First-principles data

AgSnSeS (P4mm) by r2SCAN+rVV10 => nearest neighbours (Sn–S) 2.44 Å, nearest neighbours (Ag–S) 2.74 Å, nearest neighbours (Ag–Se) 2.78 Å
AgSb6Te10 (R-3m) by r2SCAN+rVV10 => nearest neighbours (Ag–Te) 2.94 Å, nearest neighbours (Sb–Te) 2.99 Å
BaIn2P2 (R-3m) by r2SCAN+rVV10 => nearest neighbours (In–P) 2.65 Å, nearest neighbours (Ba–P) 3.20 Å
Ti4Nb2C3Sb3 (C2/c) by r²SCAN => nearest neighbours (Ti–C) 2.15 Å, nearest neighbours (Nb–C) 2.19 Å, nearest neighbours (Ti–Sb) 2.86 Å
BaPt4Zn6 (P-6m2) by r²SCAN => nearest neighbours (Pt–Zn) 2.56 Å, nearest neighbours (Ba–Zn) 3.32 Å
ZrS2 (I4/m) by r2SCAN+rVV10 => nearest neighbours (Zr–S) 2.53 Å
WRu3 (I4/mmm) by r²SCAN => nearest neighbours (Ru–Ru) 2.71 Å, nearest neighbours (W–Ru) 2.71 Å
Sn3Bi4 (P-43m) by r2SCAN+rVV10 => nearest neighbours (Sn–Bi) 2.93 Å
Hg2Ta2F11 (C2/c) by r²SCAN => nearest neighbours (Ta–F) 1.85 Å, nearest neighbours (Hg–Hg) 2.62 Å, nearest neighbours (Hg–F) 2.64 Å
K4Pa3ZrTe8 (R-3m) by r2SCAN+rVV10 => nearest neighbours (Zr–Te) 3.02 Å, nearest neighbours (Pa–Te) 3.12 Å, nearest neighbours (K–Te) 3.42 Å
MgZrZnSn (Pmmm) by r²SCAN => nearest neighbours (Mg–Zn) 2.99 Å, nearest neighbours (Zr–Sn) 2.99 Å
La2HgOsO8 (C2/m) by r²SCAN => nearest neighbours (Os–O) 1.84 Å, nearest neighbours (Hg–O) 1.97 Å, nearest neighbours (La–O) 2.33 Å
LiBaPuO5 (C2/c) by r2SCAN+U => nearest neighbours (Pu–O) 1.92 Å, nearest neighbours (Li–O) 2.00 Å, nearest neighbours (Ba–O) 2.58 Å
SrLaRh2O6 (Imm2) by r²SCAN => nearest neighbours (Rh–O) 2.01 Å, nearest neighbours (La–O) 2.35 Å, nearest neighbours (Sr–O) 2.39 Å
Ba4MgAu (P-1) by r²SCAN => nearest neighbours (Ba–Au) 3.26 Å, nearest neighbours (Ba–Mg) 3.69 Å
Fe2Ni3 (Fdd2) by r²SCAN => nearest neighbours (Fe–Ni) 2.38 Å
Na2CuSnSe4 (I-4) by r2SCAN+rVV10 => nearest neighbours (Cu–Se) 2.38 Å, nearest neighbours (Sn–Se) 2.54 Å, nearest neighbours (Na–Se) 2.85 Å
WCo3 (P-6m2) by r²SCAN => nearest neighbours (Co–Co) 2.44 Å, nearest neighbours (W–W) 2.62 Å
Co2Ni9Ga (P4/mmm) by r²SCAN => nearest neighbours (Co–Ni) 2.46 Å, nearest neighbours (Ni–Ga) 2.47 Å, nearest neighbours (Ni–Ni) 2.47 Å
SrPd2Pt (R-3m) by r²SCAN => nearest neighbours (Pd–Pt) 2.68 Å, nearest neighbours (Sr–Pd) 3.14 Å, nearest neighbours (Sr–Pt) 3.18 Å
CaLa2SnC (P4/mmm) by r²SCAN => nearest neighbours (Ca–C) 2.53 Å, nearest neighbours (La–C) 2.60 Å, nearest neighbours (La–Sn) 3.63 Å
RbTiSe2S (P-1) by r2SCAN+rVV10 => nearest neighbours (Ti–S) 2.32 Å, nearest neighbours (Ti–Se) 2.39 Å, nearest neighbours (Se–Se) 2.42 Å, nearest neighbours (Rb–S) 3.40 Å
C10H14 (P2_1/c) by r2SCAN+rVV10 => nearest neighbours (C–H) 1.09 Å, nearest neighbours (C–C) 1.39 Å
C14H14Cl2HgN2O (P-1) by r2SCAN+rVV10 => nearest neighbours (H–C) 1.08 Å, nearest neighbours (N–C) 1.28 Å, nearest neighbours (C–O) 1.33 Å, nearest neighbours (C–C) 1.38 Å, nearest neighbours (N–Hg) 2.22 Å, nearest neighbours (Hg–Cl) 2.38 Å
Ti2FeRh5B2 (P4/mbm) by r²SCAN => nearest neighbours (Rh–B) 2.15 Å, nearest neighbours (Fe–Rh) 2.56 Å, nearest neighbours (Ti–B) 2.56 Å
MgIn4Sn (P-6m2) by r²SCAN => nearest neighbours (Mg–In) 3.13 Å, nearest neighbours (In–In) 3.30 Å, nearest neighbours (Sn–Sn) 3.35 Å
Mg6Pd5Sn (Immm) by r²SCAN => nearest neighbours (Mg–Pd) 2.69 Å, nearest neighbours (Mg–Sn) 2.90 Å
Ca2Pd3Si2 (C2/m) by r²SCAN => nearest neighbours (Pd–Si) 2.40 Å, nearest neighbours (Ca–Si) 3.00 Å
K3(CO3)2 (Pnnm) by r²SCAN => nearest neighbours (C–O) 1.28 Å, nearest neighbours (K–O) 2.65 Å
ordered Ba0.375Sr0.125Ca0.5 (I4/mmm) by r²SCAN => nearest neighbours (Ba–Ca) 4.16 Å, nearest neighbours (Sr–Ca) 4.16 Å
Ba3In4 (Immm) by r²SCAN => nearest neighbours (In–In) 2.87 Å, nearest neighbours (Ba–In) 3.64 Å
Ta2Nb6Mo (P-1) by r²SCAN => nearest neighbours (Nb–Mo) 2.76 Å, nearest neighbours (Nb–Nb) 2.78 Å, nearest neighbours (Ta–Nb) 2.83 Å